Calculated properties

According to HSE06+D3, triclinic ScHfC<sub>2</sub>N<sub>5</sub> [P-1] has a calculated band gap E<sub>g</sub> of 2.8 eV.
At the r2SCAN+DMFT at 600 K level, TiVN2 [P63/mmc] shows a smaller of the magnetic-ion shares of the valence and conduction band edge states in DMFT, taken as 0 when no gap exists or a wide band sets it of 0.00 %.